According to DD-PBE0 on HSE06 geometries, a Pb substitutional on Zr in monoclinic ZrO2 [P21/c, monoclinic] (charge -1, spin 1/2, about C1 symmetry, nucleus: O with 2 Zr at 1.99 to 2.10 Å and 1 Pb at 2.17 Å, 2.17 Å from the atom with the most spin) (remark: this charge is never the stable one) has a ¹⁷O Fermi contact term of -58.8 MHz, a ¹⁷O anisotropic HFCC A_aniso (A∥ = A_iso + 2A_aniso) of -16.3 MHz, a ¹⁷O NQCC of -2.03 MHz and a net spin within the atom's Voronoi cell of 0.099 electrons.
According to DD-PBE0 on HSE06 geometries, a defect pair of an Al vacancy and a Zn substitutional on Al in α-Al2O3 [R-3c, rhombohedral] (charge -1, spin 3/2, about C1 symmetry, nucleus: O with 4 Al at 1.86 to 2.07 Å, 2.28 Å from the atom with the most spin) (remark: the ground state is unsure) has a ¹⁷O Fermi contact term of -12.1 MHz, a ¹⁷O anisotropic HFCC A_aniso (A∥ = A_iso + 2A_aniso) of -7.62 MHz, a ¹⁷O NQCC of 3.29 MHz and a net spin within the atom's Voronoi cell of 0.129 electrons.
At the r2SCAN on HSE06 geometries level, an Ag substitutional on Hf in monoclinic HfO2 [P21/c, monoclinic] (charge +2, spin 1/2, about C1 symmetry, nucleus: O with 1 Ag at 2.07 Å and 3 Hf at 2.17 to 2.36 Å, 2.71 Å from the atom with the most spin) (remark: in a test radical the isotropic part was over 25% off the all-electron value) shows a ¹⁷O Fermi contact term of -4.94 MHz and a ¹⁷O anisotropic HFCC A_aniso (A∥ = A_iso + 2A_aniso) of -4.96 MHz.
According to DD-PBE0 on HSE06 geometries, a defect pair of a native O interstitial and an In substitutional on Ga in monoclinic Ga2O3 (charge -1, spin 1/2, on the Ga site with 6 O at a mean 2.00 Å, about C1 symmetry, nucleus: O with 3 Ga at 1.80 to 1.97 Å, 4.54 Å from the atom with the most spin) (remark: this charge is never the stable one) has a ¹⁷O Fermi contact term of -7.90 MHz, a ¹⁷O anisotropic HFCC A_aniso (A∥ = A_iso + 2A_aniso) of -2.65 MHz, a ¹⁷O NQCC of 6.40 MHz and a net spin within the atom's Voronoi cell of 0.014 electrons.
According to DD-PBE0 on HSE06 geometries, a defect pair of a native O interstitial and a Hf substitutional on Si in α-quartz SiO2 (charge +2, spin 1, about C1 symmetry, nucleus: O with 2 Si at 1.62 Å, 2.78 Å from the atom with the most spin) has a ¹⁷O Fermi contact term of -2.86 MHz, a ¹⁷O anisotropic HFCC A_aniso (A∥ = A_iso + 2A_aniso) of -1.12 MHz, a ¹⁷O NQCC of -5.38 MHz and a net spin within the atom's Voronoi cell of 0.009 electrons.
According to DD-PBE0 on HSE06 geometries, a defect pair of a Mg vacancy and a Ga substitutional on Mg in MgO [Fm-3m, cubic] (charge +1, spin 1, about C2v symmetry, nucleus: O with 5 Mg at 2.14 to 2.23 Å, with the most spin, mean of 2 alike) has a ¹⁷O Fermi contact term of -26.3 MHz, a ¹⁷O anisotropic HFCC A_aniso (A∥ = A_iso + 2A_aniso) of -62.9 MHz, a ¹⁷O NQCC of -16.0 MHz and a net spin within the atom's Voronoi cell of 0.857 electrons.
At the DD-PBE0 on HSE06 geometries level, a defect pair of a N substitutional on O and an Al substitutional on Y in cubic Y2O3 (charge 0, spin 1/2, on the Y site with 6 O at a mean 2.28 Å, about C1 symmetry, nucleus: O with 4 Y at 2.23 to 2.34 Å, 3.14 Å from the atom with the most spin) shows a ¹⁷O Fermi contact term of -6.22 MHz, a ¹⁷O anisotropic HFCC A_aniso (A∥ = A_iso + 2A_aniso) of -3.10 MHz, a ¹⁷O NQCC of 0.79 MHz and a net spin within the atom's Voronoi cell of 0.018 electrons.
At the HSE06 level, a defect pair of an Y substitutional on Hf and a F substitutional on O in HfZrO4 [Pc, monoclinic] (polar orthorhombic phase, Hf and Zr in alternate (001) planes, charge +1, spin 1/2, on the O site with 2 Hf and 1 Zr at a mean 2.11 Å, about C1 symmetry, nucleus: O with 2 Zr at 2.05 to 2.35 Å, 1 Hf at 2.14 Å and 1 O at 2.35 Å, 2.35 Å from the atom with the most spin) (remark: a lower, rearranged state exists) shows a ¹⁷O Fermi contact term of -39.9 MHz, a ¹⁷O anisotropic HFCC A_aniso (A∥ = A_iso + 2A_aniso) of -51.0 MHz, a ¹⁷O NQCC of -5.14 MHz, a η_Q of 0.40, a net spin within the atom's Voronoi cell of 0.312 electrons and an integrated s spin density inside the atomic PAW sphere of 0.007 electrons.